B2 RuAl (Pm-3m) | DFT-PBEsol | electron-phonon coupling constant λ 0.359 | electron MFP at room temperature 8.977 nm
LaCS (C2/m) | DFT-PBEsol | ⟨ε_∞⟩ 7.127 | long-wavelength refractive index n_∞ averaged over polarisation directions 2.670
GaAl2BN4 (I-42m), (001) in-plane biaxial strain of -1% | DFT-PBEsol | long-wavelength refractive index n_∞ averaged over polarisation directions 2.279 | extraordinary minus ordinary refractive index -0.049
CaMg2CdO4 (Cmmm), (001) in-plane biaxial strain of -3% | r²SCAN+D3(BJ)-ATM | min. optical phonon freq. at Γ (imag. as negative) 136.3 1/cm | ⟨ε_∞⟩ 3.672 | long-wavelength refractive index n_∞ averaged over polarisation directions 1.916
Hf4C (Pm-3m) | DFT-PBEsol | volume 18.4 Å^3/atom
YRh4P3 (P4/mmm) | SOGGA | volume 14.5 Å^3/atom
Ga2Al4N3As3 (Cm), under uniaxial strain of +1.6% in the [100] direction | DFT-PBEsol | a-axis length 13.54 Å | b-axis lattice constant 3.530 Å | unit-cell parameter c 8.402 Å | theoretical density 4.412 g cm⁻³ | mean nearest-neighbour distance 2.087 Å | shortest center-to-vertex distance in the N coordination polyhedron 1.876 Å
Au2MgSiSe2Te2 (C2), constrained to the Au2CdSiSe2Te2 lattice | DFT-HSE06 | calculated E_g^dir 1.563 eV
VMnGa2 (F-43m) | MACE-MPA-0 (machine-learned potential) (remark: doubtful: the cell is unstable against strain in DFT) | elastic modulus C11 49.93 GPa | elastic modulus C12 102.6 GPa | elastic modulus C44 11.51 GPa
TiZrGe (P4/nmm) | DFT-r2SCAN | volume 18.5 Å^3/atom
ordered Mg0.75Hg0.25Te (P-43m) | DFT-r2SCAN | min. optical phonon freq. at Γ (imag. as negative) 33.09 1/cm
TlNO3 (R3m), on the lattice of KNO3 | optB86b-vdW (remark: doubtful: it relaxed to a cell whose proportions differ from the given one's by over 8%) | calculated band gap 2.53 eV